Crystal & Symmetry & Case & Method & Work function φ [eV] & experiment \\
\hline
Te (tellurium) & No. 65 & (100) surface, 4.5 Å thick & DFT (PBEsol) & 4.35 & Te (phase not stated): work function 4.95 eV (listed as electronic, not thermal, work function) \\